Calculated properties

rev-vdW-DF2 gives adsorbed SiH3SiH2 on Rh(211) with preadsorbed Cl at 5.6 atoms/nm² (surface cell area 1.07 nm²) (remark: a bond is so stretched that an adsorbate may be little more than its pieces; an adsorbed state may be short-lived) a nearest-neighbour Si_ads–Rh_surf distance of 2.33 Å, a nearest-neighbour H_ads–Rh_surf distance of 1.66 Å, a d_max(Si-H) within the adsorbate of 1.78 Å and a Si-Si bond length of the adsorbed species of 2.42 Å.